DFT results

Formula, Space group, Functional, Result
BaCoAuP, P4/nmm, r2SCAN with spin–orbit coupling, orbital moment per Co atom (M ∥ c) 0.011 Bohr magnetons
FeCo2InC, P4/mmm, r2SCAN with spin–orbit coupling, orbital moment per Fe atom (M ∥ c) 0.064 Bohr magnetons; orbital moment per Co atom (M ∥ c) 0.029 Bohr magnetons; orbital moment per In atom (M ∥ c) -0.002 Bohr magnetons; Fe orbital moment for magnetization along the a axis 0.025 Bohr magnetons; In orbital moment for magnetization along the a axis -0.002 Bohr magnetons
CuFeV2O7, C2, r2SCAN with spin–orbit coupling, m_orb(Fe) for M ∥ b 0.026 Bohr magnetons; m_orb(Cu) for M ∥ [1 0 0.65] 0.012 Bohr magnetons; m_orb(Fe) for M ∥ [1 0 0.65] 0.026 Bohr magnetons
AgMnSe2, P-3m1, r2SCAN with spin–orbit coupling, orbital moment per Mn atom (M ∥ c) 0.018 Bohr magnetons; orbital moment per Se atom (M ∥ c) 0.014 Bohr magnetons; Mn orbital moment for magnetization along the a axis 0.018 Bohr magnetons; Se orbital moment for magnetization along the a axis 0.016 Bohr magnetons